Calculated properties

When the (100) Mn2CoAl2B2 surface (Cmmm, no. 65) (7.1 Å film) is calculated with r²SCAN+rVV10, the near-Fermi-level density of states (DOS, window half-width ≈ 0.2 eV) is 0.473 states/eV per atom, the electron spin polarization in an energy window around EF is -11.42 % and the max. atomic spin moment ms is 3.322 μ_B.
When the (100) Nb2S surface (P4/nmm, no. 129) (8.3 Å film) is calculated with DFT (LDA), the near-Fermi-level density of states (DOS, window half-width ≈ 0.2 eV) is 0.675 states/eV per atom.
We ran DFT (LDA) on the (0001) manganese(II) nitride surface (R-3c, no. 167) (6.8 Å film) and found that its near-Fermi-level density of states (DOS, window half-width ≈ 0.2 eV) is 0.763 states/eV per atom, its electron spin polarization in an energy window around EF is 18.23 % and its max. atomic spin moment ms is 2.641 μ_B.
When the (11-20) CoAuIn surface (P3m1, no. 156) (6.7 Å film) is calculated with vdW-DF-cx, the near-Fermi-level density of states (DOS, window half-width ≈ 0.2 eV) is 1.021 states/eV per atom, the electron spin polarization in an energy window around EF is -58.37 % and the max. atomic spin moment ms is 1.672 μ_B.
We ran DFT-PBEsol on the (11-20) PdAu3In3Sn3 surface (P3m1, no. 156) (4.4 Å film) and found that its near-Fermi-level density of states (DOS, window half-width ≈ 0.2 eV) is 0.597 states/eV per atom.
We ran HSEsol on the (11-20) LaAu2ZnGa2 surface (P-3m1, no. 164) (8.8 Å film) and found that its near-Fermi-level density of states (DOS, window half-width ≈ 0.2 eV) is 0.510 states/eV per atom.
We ran DFT-r2SCAN on the (100) Hf2TaSi2 surface (P4/mbm, no. 127) (10.2 Å film) and found that its near-Fermi-level density of states (DOS, window half-width ≈ 0.2 eV) is 0.663 states/eV per atom.
When the (001) Mn2Fe surface (C2/c, no. 15) (7.8 Å film) is calculated with DFT-r2SCAN, the near-Fermi-level density of states (DOS, window half-width ≈ 0.2 eV) is 1.017 states/eV per atom.